Calculated properties

Calculations on In3Al2P5 [R3m] with MACE-MPA-0 (machine-learned potential) yield an elastic modulus C44 of 29.39 GPa, a ν_VRH of 0.311, an estimated Vickers hardness (empirical correlation) of 5.237 GPa, an isotropic aggregate V_P of 5.760 km s⁻¹, a polycrystalline shear wave velocity of 3.018 km s⁻¹ and a Debye characteristic temperature from elastic data of 347.8 K.